First-principles data

## phosphorus [P2/m, monoclinic]
HSE06+D3(BJ) results
bulk modulus B0: 40 GPa
experimental value: P (black, Cmce): bulk modulus 30.4 GPa (298 K, isothermal)

## FeIr4Cd3 [P4/mmm]
r2SCAN+rVV10 results
mean atomic volume: 15.5 Å^3/atom

## Pd4AuCuSn4 [Pm, monoclinic]
DFT (PBEsol) results
mean density of states in a window of roughly ±0.2 eV centred on EF: 0.359 states/eV per atom
modulus of rigidity (Hill average): 21.51 GPa
Young's modulus (Voigt–Reuss–Hill average): 61.00 GPa
isotropic Poisson ratio (VRH): 0.418
isotropic aggregate VP: 3.841 km/s
aggregate shear-wave velocity VS: 1.440 km/s

## MgHg2Zn2Te5 [Imm2]
AM05 results
hole effective mass (harmonic mean over directions): 0.167 mₑ